We ran transition-state theory on optB88-vdW//r2SCAN+rVV10 on (cyclopentadienyl)trimethoxohafnium adsorbed on a full inhibitor layer of butanethiol (bound by BuSH → C4H9* + S* + ½ H2; 2.7 per nm²), less one molecule per cell, on clean (110) surface of tungsten (1.48 nm² cell) (remark: not checked against measurements; with estimated vibrations) and found that its Arrhenius Ea for molecular desorption at 250 °C is 1.04 eV, its log10 of the rate coefficient for molecular desorption in s⁻¹ at 150 °C is 5.9, its log10 of the rate coefficient for molecular desorption in s⁻¹ at 250 °C is 8.3 and its log10 of the rate coefficient for molecular desorption in s⁻¹ at 350 °C is 9.9.
We ran r2SCAN + spin-orbit coupling + Boltzmann transport with a constant relaxation time on La3Te4 (I-43d) (r2SCAN structure) (remark: the same calculation in r2SCAN missed its lab check on Hall coefficients for a constant mean free path; without dispersion, so weakly bound layers or chains may lie too far apart) and found that its ordinary RH at 295 K (low-field limit, negative if electron-like) is -15.5 ×10⁻¹⁰ m³/C.
We ran TASK on near-interface oxygen vacancy in a-SiO2/a-InGaZnO4, structural model 2 (1.8 Å into the amorphous SiO2 from interface 2, at a site bonded to 1 In + 1 Si) (remark: one site in one model; a metastable level in HSE06; the same calculation in HSE06 missed its lab check) and found that its (+1/0) charge transition level above the VBM of amorphous InGaZnO4 is 1.25 eV.
When an O atom (bonded to 1 In, 1 Ga and 2 Zn; 3.43 Å from the defect) at interstitial H (charge +1; as a hydroxyl; nearest metals Ga at 2.6 Å, In at 2.6 Å, Zn at 2.6 Å, Zn at 2.9 Å and Ga at 3.2 Å) in amorphous InGaZnO4 is calculated with LAK on r2SCAN geometries (remark: such values missed their lab check; a learned potential made the glass; includes a lasting rearrangement of the glass), the oxygen-17 quadrupolar coupling C_Q is 3.05 MHz.
When a 6-atom Ru cluster on α-cristobalite SiO2(101) with 4.9 Si-CH3 per nm² (lowest form found, unreacted with the surface) is calculated with DFT (PBEsol) (remark: the same calculation in r2SCAN+rVV10 missed its lab check; rests on an intact structure that is metastable against reacting with the surface), the binding energy per atom relative to isolated adatoms (positive = bound) is 2.90 eV, the E_(N−1) + E1 − EN (adsorbed clusters and isolated adatom) is 3.65 eV, the splitting energy into 4-atom + 2-atom adsorbed clusters is 6.27 eV and the splitting energy into 3-atom + 3-atom adsorbed clusters is 6.86 eV.
When the elementary step CH2NCH* + * → CH2N* + CH* on tetragonal MoSi2(112) with Si termination is calculated with RPBE//rev-vdW-DF2 (remark: the surface itself rearranges), the activation energy from the adsorbed reactant is 1.51 eV.
When the reaction Si-O + HF → Si-F + H-O of one molecule with one Si-O bond in amorphous SiOC (9 at.% C, no H, modeled as Si42C10O64) (lowest found in a search over such bonds) is calculated with PBE0-D3(BJ) on r2SCAN+rVV10 geometries (remark: barely checked against measurements; the glass is a bond-switching model; probably about 0.2 eV too low, to judge by coupled cluster on molecules), the transition-state energy relative to the gas-phase molecule and pristine glass is 0.09 eV.
When the etch step (*N)2(*NH)Si(SH) + HF(g) + H2O(g) → (*N)2(*NH)SiF + H2O(g) + H2S(g) (HF replacing SH, with H2O as the proton's relay) on β-Si3N4(0001) with 6.0 NH2 and 6.0 NH per nm² (1.50 nm² cell) is calculated with r2SCAN+rVV10 (remark: this method missed its lab check on barriers; a barrierless path may exist; a higher saddle may lie on the way), the TS energy relative to isolated reactants is 0.51 eV and the E(TS) − E(adsorbed products) is 2.13 eV.
When a surface Mo atom (bonded to 2 O and 10 Mo, and to O and C of the adsorbate; 1.1 Å below the adsorbate-free surface's top heavy atom) beside reacted tricarbonyl(2,3-dimethylbutadiene)ruthenium (split into C8H10O2Ru (on Mo and O) and CO (on Mo)) on Mo(110) with half a monolayer of O adsorbed at three-fold hollows in a (2×1) pattern (coverage 0.89 per nm²) is calculated with r2SCAN on r2SCAN+rVV10 geometries (remark: other products may be lower), the ground-state QTAIM charge of Mo is 0.81 e and the Bader charge on Mo in the core-hole state, including the charge of the hole is 0.35 e.
When the gas-phase reaction Ir(MeCp)(chd) → Ir(MeCp) + chd (chd: 1,3-cyclohexadiene) is calculated with PBE0-D3(BJ) (remark: not checked against measurements), the heat of reaction, ΔH, at 298 K is 466.5 kJ/mol and the entropy change of the reaction at 298 K and 1 bar is 220 J/(mol K).
When the oxidative addition reaction RhCl(CO) + SiH2Cl2 → RhH(SiHCl2)Cl(CO) in the gas phase is calculated with ωB97M-V//ωB97X-D3(BJ) (remark: this method missed its lab check on activation energies; a lower saddle may exist), the relative enthalpy of the triplet transition state for step 2 of 2 at 298 K (separated reactants = 0) is 60.1 kJ/mol.
We ran scalar-relativistic r2SCAN on an isolated system of one neutral boron atom and one neutral strontium atom (lowest electronic state found, the interaction energy over the bare nuclei's repulsion) (remark: not checked against measurements) and found that its screening function Φ(R = 0.9 Å) is 0.0224, its screening function Φ(R = 1 Å) is 0.0158, its screening function Φ(R = 1.1 Å) is 0.0111, its screening function Φ(R = 1.2 Å) is 0.00790, its screening function Φ(R = 1.3 Å) is 0.00569 and its screening function Φ(R = 1.4 Å) is 0.00414.
We ran ωB97X-D3(BJ) on gaseous MoCl3(NEt2) (name: trichloro(diethylamido)molybdenum) and found that its Hirshfeld partial charge on molybdenum is 0.60 e, its lowest net atomic charge on Cl from Hirshfeld population analysis is -0.23 e, its highest Hirshfeld charge on any Cl atom is -0.22 e, its Hirshfeld partial charge on the diethylamino group is 0.09 e, its Hirshfeld spin population on the Mo atom is 1.61 and its lowest spin population on an individual chlorine atom from Hirshfeld analysis is 0.09.
When an orthorhombic (Pca2_1) HfO2(001) ferroelectric capacitor with Pd(111) electrodes at zero bias (8 cation planes thick, fcc Pd strained to fit the film, abrupt single-domain model, polarization counted from cubic fluorite) is calculated with PBEsol on r2SCAN+rVV10 geometries (remark: not checked against measurements; the electrode is strained by up to 5.3%; an electrode reconstructed), the out-of-plane electric field in the film (negative when opposite to the polarization) is 2.2 MV/cm.
We ran PBEsol (partly with r2SCAN force constants) + T-matrix and Boltzmann transport on the P_Al defect in alpha-Al2O3 (charge -2, P relaxed off the site, no free-carrier scattering, 1e20 defects/cm³) (remark: the same calculation in r2SCAN missed its lab check on dopants that give free carriers; the defect's scattering is probably a little low) and found that its 300 K lattice thermal conductivity k⊥c is 25.6 W/(m·K) and its κL ∥ c at room temperature is 25.4 W/(m·K).
We ran TASK on r2SCAN geometries on InGaZnO4 (R3m) containing 1.4×10²¹ cm⁻³ of Ce_Ga defects (11.1% of Ga sites) (crystal with Ga and Zn in separate layers, periodic array of neutral dopants, at the undoped r2SCAN lattice, no spin-orbit coupling) (remark: not checked against measurements; dopant states pin the Fermi level, so the carrier count is an estimate) and found that its VBM energy of the doped crystal relative to the pristine VBM, after alignment at the host cores is 0.005 eV, its remaining spectral weight at the top of the valence band is 94 %, its cerium character of the valence band edge is 0.2 %, its VBM exchange splitting ΔEex (minority − majority) is 0.001 eV, its dopant-induced CB edge shift (host-core reference) is 0.077 eV and its CBM spectral weight is 74 %.
When the gas-phase formation of TaHF4 and SiHCl2F from TaF5 and SiH2Cl2 via ligand exchange is calculated with transition-state theory with Eckart tunneling on CCSD(T)//ωB97X-D3(BJ) (remark: not checked against measurements; its basis overbinds saddles with such heavy atoms, so the barrier is probably too low), the log10 of the high-pressure-limit rate constant (cm³ molecule⁻¹ s⁻¹) at 100 °C is -23.8, the log10 of the high-pressure-limit rate constant (cm³ molecule⁻¹ s⁻¹) at 200 °C is -21.9, the log10 of the high-pressure-limit rate constant (cm³ molecule⁻¹ s⁻¹) at 300 °C is -20.7 and the log10 of the high-pressure-limit rate constant (cm³ molecule⁻¹ s⁻¹) at 400 °C is -19.8.
We ran PBEsol ΔSCF on HSE06 geometries on a Si atom (bonded to 1 O at 1.65 Å and 3 Si at 2.35 to 2.54 Å; 1.4 Å from the defect's centre; 0.9 Å into the Si from the interface) at an O vacancy (charge 0; 0.4 Å into the Si from the interface) in a stack of SiO2-on-Si(001) system compressed by 1.5% along both in-plane axes (remark: atoms' shifts narrowly missed their lab check; one small model of the interface; the frozen core made Si's shifts 12% too large in test molecules) and found that its Si 2p BE shift (zero at the mean line inside defect-free Si) is 1.04 eV, its initial-state Si 2p CLS vs. the mean line of the defect-free Si interior is 0.81 eV and its screening contribution to the Si 2p binding-energy shift with respect to the average inside the silicon without the defect is 0.23 eV.
We ran r2SCAN+rVV10//rev-vdW-DF2 on AlH3(N(CH3)3)* → AlH2(N(CH3)3)* + H* on Al-terminated RuAl(100) (remark: this method puts whole depositions too far uphill) and found that its energy of reaction with all species adsorbed separately is 0.79 eV.
When an isolated system of one neutral molybdenum atom and one neutral technetium atom (lowest electronic state found, head-on collision, by centre-of-mass energy) is calculated with scalar-relativistic MP2 (remark: not checked against measurements), the minimum internuclear distance at a collision energy of 100 eV is 1.104 Å, the minimum internuclear distance at a collision energy of 300 eV is 0.902 Å, the minimum internuclear distance at a collision energy of 1000 eV is 0.675 Å and the minimum internuclear distance at a collision energy of 3000 eV is 0.4784 Å.
We ran r2SCAN+rVV10 on wurtzite GaN alloyed with Zn and Ti at 4.17% and 4.17% of the cation sites, respectively (stress-free, one quasi-random Ga44Zn2Ti2N48 cell) (remark: the same calculation in HSE06 missed its lab check) and found that its calculated electronic band gap (counting any defect levels) is 2.30 eV.
We ran DFT (LDA) on wurtzite AlN alloyed with Sr and Si at 8.33% and 8.33% of the cation sites, respectively (stress-free, one quasi-random Al40Sr4Si4N48 cell) (remark: the same calculation in r2SCAN+rVV10 missed its lab check) and found that its electromechanical coupling coefficient k_t² is 5.8 %.
We ran r2SCAN + a Boltzmann size-effect model on A15 Mo3Si (Pm-3n) ((001) top surface, current along [100], single crystal with fully diffuse surfaces) (remark: not checked against measurements; its bulk resistivity comes from a calculation that missed its lab check) and found that its thin-film resistivity at 295 K and 5 nm thickness is 23.2 uOhm cm, its thin-film resistivity at 295 K and 10 nm thickness is 18.0 uOhm cm and its thin-film resistivity at 295 K and 20 nm thickness is 15.3 uOhm cm.
We ran RPBE//rev-vdW-DF2 on the reaction CHCHCHCHCHC* → CHCHCHCHC* + CH* on Al-terminated γ-TiAl(110) (remark: not checked against measurements) and found that its energy of reaction with all species adsorbed separately is -0.74 eV.
When breakdown of CCHCC already adsorbed on ruthenium (0001) into CHCC* and adsorbed C is calculated with rev-vdW-DF2 (remark: this method missed its lab check), the activation energy from the adsorbed reactant is 1.08 eV.
When a gain peak (mostly the scissor of PH2 bonded to Si) in the infrared difference spectrum (after less before, reacting groups only, field normal to the surface, 20 cm-1 line width) of the step PH3(g) → PH2* + H* (at an adatom and the nearest rest atom (bare Si and bare Si)) on clean Si(111)-2×2 with adatoms (1.5 nm² cell) is calculated with r2SCAN+rVV10 (remark: the product may have lower forms), the band position (harmonic approximation) is 1069 cm^-1.
When an O atom (bonded to 1 In and 2 Ga; 2.59 Å from the defect) at interstitial H (charge -1; as a hydroxyl; nearest metals Ga at 2.4 Å, Ga at 2.5 Å, Ga at 2.5 Å, Ga at 2.7 Å and In at 3.3 Å) in amorphous mixed oxide of indium, gallium and zinc in the atomic proportions 1:3:2 is calculated with DFT (r2SCAN) (remark: not checked against measurements; a learned potential made the glass; it may ionize in a larger cell; metals trap two of the electrons, and in HSE06 such forms are almost never as stable as charge +1; without the cell's charged background, about 0.2 eV higher per unit of positive charge; with the core hole its sign may differ), the ΔEB(O 1s, initial state) with respect to the pristine-film O average is -0.25 eV and the initial-state chemical shift of the O 1s XPS binding energy from the same atom's defect-free value is -0.27 eV.
When an antiparallel bilayer of CdI2-type ZnCl2 on H-MoTe2 in AbA BaC stacking (sites lettered from the bottom, anions in capitals, strained to a common lattice) is calculated with rev-vdW-DF2 (remark: not checked against measurements; sensitive to the choice of valence shells), the vertical separation between the closest atomic planes of neighboring layers is 3.370 Å.
When an adatom of N on free-standing monolayer 2H-MoTe2 is calculated with r2SCAN+rVV10 + spin-orbit coupling (remark: the same atoms are lower as another defect; such values missed their lab check), the charge-state transition level (0/-1) referenced to the VBM is 0.84 eV, the charge-state transition level (0/-1) under the CBM is 0.19 eV and the ε(0/-1) − E_vac is -4.10 eV.
When gaseous MoCp2F (name: bis(cyclopentadienyl)fluoromolybdenum) is calculated with ωB97M-V//ωB97X-D3(BJ) (remark: not checked against measurements), the adiabatic ionisation potential (AIP) is 6.09 eV, the vertical first electron affinity is 0.33 eV, the adiabatic electron affinity (AEA) is 0.75 eV and the VDE (anion) is 1.01 eV.
We ran ωB97X-D3(BJ) on the insertion reaction WCl5 + SiCl2 → W(SiCl3)Cl4 in the gas phase and found that its first reactant's reacting W–Cl bond length is 2.30 Å, its Mayer bond order of the reacting W-Cl bond in the first reactant is 1.10 and its q(W) (Hirshfeld, reactant 1) is 0.51 e.
We ran DFT (r2SCAN) on F-decorated O vacancy near the interface of amorphous Al2O3 on amorphous InGaZn4O7 (1.0 Å into the amorphous InGaZn4O7 from interface 1) (remark: one site in one model; a lower structure may be missing; not checked against measurements) and found that its energy required to remove the F atom to a free atom, with the Fermi level at the VBM of amorphous InGaZn4O7 is 4.25 eV, its energy gain on capture of a free F atom (positive if bound), Fermi level at the centre of the a-InGaZn4O7 gap is 4.91 eV and its binding energy of F relative to a free F atom (positive if bound), Fermi level at the CBM of amorphous InGaZn4O7 is 5.57 eV.